DFT results

Calculations on the gas-phase dissociation Ta(SiMe3)F4 → TaF4 + SiMe3 with ωB97M-V//ωB97X-D3(BJ) (remark: not checked against measurements) yield a bond dissociation energy at 0 K of 2.57 eV.
Calculations on the gas-phase dissociation GeCl3(StBu) → GeCl2(StBu) + Cl with r²SCAN-D4//ωB97X-D3(BJ) (remark: not checked against measurements) yield a bond dissociation energy at 0 K of 3.67 eV.